r²SCAN+rVV10 gives neutral tellurium on the palladium site (TePd) (site 1 of 5) in CrPd14Te (P4/mmm) (32-atom supercell) a density of states within about 0.4 eV of the Fermi energy of 1.044 states/eV per atom, a spin polarisation near the Fermi level of 18.25 % and a highest spin moment of any atom of 3.445 Bohr magnetons.
r2SCAN gives ordered Cs0.5Rb1.5TeCl4Br2 (P-4m2) an electron band mass of 0.55 m_0.
GW (G0W0@r²SCAN) predicts that Zr2SiGeO8 (I-4m2) has a computed bandgap of 6.92 eV.
r²SCAN+SOC gives a neutral vacant platinum site (VPt) in Sr6RhPt (P-31c) (32-atom cell, μi = μi(pure element)) (remark: doubtful: it includes the strain energy of another functional's geometry) a ΔEf of 1.83 eV.
LDA predicts that Y2ZrSb3 (I4/mmm) has a density of states within about 0.2 eV of the Fermi energy of 0.388 states/eV per atom.
r²SCAN+SOC gives the (1 1 0) surface of ScPt5Zn4 (P4/mmm) (8.2-Å-thick slab) (remark: doubtful: it includes the strain energy of another functional's geometry) a surface energy of 1.65 J m-2.
PBEsol predicts that the (10-10) surface of Mg3La3IrPd2 (P-62m) (19.4 Å film) has a computed bandgap of 0.00 eV.
SCAN+rVV10 gives niobium substituting for germanium (NbGe) (6-fold site) in orthorhombic CaGe2O5 (sublattice concentration 1/8) a cell spin magnetic moment of 1 Bohr magnetons and a highest spin moment of any atom of 0.728 Bohr magnetons.
HSE06+D3(BJ) predicts that a sheet of In2Sb2S3Te3 (Pm) (1 layer) (remark: doubtful) has a WF of 5.39 eV.
HISS predicts that the (0 1 0) surface of Na5InO4 (Pmmn) (15.2-Å-thick slab) (remark: doubtful: it includes the strain energy of another functional's geometry) has a surface energy of 0.76 J m-2.
PBEsol gives erbium substituting for yttrium (ErY) (next to 1 Ga and 7 Zn) in Y4Zn3Ga (R-3m) (with 25% erbium) a lattice parameter along the a axis of 4.974 Å, a unit cell dimension c of 24.44 Å, a ⟨dNN⟩ (dopant site, 8-fold coordination) of 3.049 Å and a volume change per atom of -0.376 %.
HSE12 predicts that RhCu (I41/amd) has a density of states within about 0.2 eV of the Fermi energy of 0.394 states/eV per atom and an average vF of 4.361 10⁵ m/s.
PBEsol gives ordered Cd0.4Hg0.2Zn0.4S (Cm) an electron band mass of 0.11 m_0.
HSE06 gives InPd4Sb3 (Imm2) a computed bandgap of 0.00 eV.
PBEsol+SOC predicts that brannerite (UTi2O6) (remark: doubtful) has a density of states within about 0.2 eV of the Fermi energy of 0.775 states/eV per atom.
PET-MAD-S 1.6 (machine-learned potential) predicts that Sc2Ir3Ga (P-3m1) has a modulus of rigidity (Hill average) of 83.98 GPa, an aggregate Young's modulus Y (VRH) of 219.2 GPa, an elastic stiffness coefficient c11 of 310.4 GPa, an elastic stiffness coefficient c12 of 134.3 GPa, an elastic stiffness coefficient c13 of 117.8 GPa and an elastic stiffness coefficient c33 of 329.5 GPa.
r2SCAN predicts that the (1 1 0) surface of YSO (Cmce) (5.1-Å-thick slab) has an EA of 2.37 eV.
HSE06 gives the (001) surface of TlFeBr4 (Pnna) (15.2 Å film) (remark: not the ground state) a mean distance to the closest neighbouring atom of 2.517 Å, a geometric slab thickness excluding atomic radii of 14.66 Å and a minimum interatomic distance of 2.337 Å.
r2SCAN predicts that a neutral vacant sulfur site (VS) (site 1 of 3) in Cd4Hg2S5Te (C222) (24-atom supercell) has a mean outward displacement of first-shell atoms from the defect site of -0.057 Å and a maximum host-atom displacement of 1.165 Å.
HSE06 predicts that nickel substituting for magnesium (NiMg) in magnesium aluminate (Cmcm) (sublattice concentration 1/6) has a ΔE_sub of 3.06 eV.
PBEsol gives neutral copper on the ruthenium site (CuRu) (site 2 of 2) in Ru2Ni3CuAl6 (P4mm) (48-atom cell, μi = μi(pure element)) (remark: doubtful) a ΔEf of 0.37 eV.
MACE-MPA-0 (machine-learned potential) gives CdInPSe (R3m) a modulus of rigidity (Hill average) of 18.50 GPa, an aggregate Young's modulus Y (VRH) of 49.65 GPa, an elastic stiffness coefficient c11 of 82.80 GPa, an elastic stiffness coefficient c12 of 36.38 GPa, an elastic stiffness coefficient c13 of 34.90 GPa and an elastic stiffness coefficient c33 of 92.87 GPa.
r2SCAN predicts that the (1 1 0) surface of Sr2P (Fd-3m) (11.0-Å-thick slab) has a WF of 2.70 eV.
r2SCAN gives AlInGaTe3 (C2/m) a computed bandgap of 0.00 eV.